DFT results

Q: What does r2SCAN+rVV10 give for Ag2CuSbO4 (space group P1)?
A: The formation energy is -0.90 eV/atom.

Task: estimate the r2SCAN+U result for Ni2InGaO5 (space group P1).
Answer: D_calc 6.45 g/cc